Within PBEsol, MgZnSSe [P-4m2] is found to have an energy of formation of -1.01 eV per atom. SrMgS2 [P4/mmm] was studied in PBEsol, where its elastic constant C13 equals 24.48 GPa, its elastic constant C33 equals 136.0 GPa, its elastic constant C44 equals 30.46 GPa, its Poisson's ratio (Hill average) equals 0.238, its longitudinal speed of sound in a polycrystal equals 5.930 km/s and its transverse speed of sound in a polycrystal equals 3.476 km/s.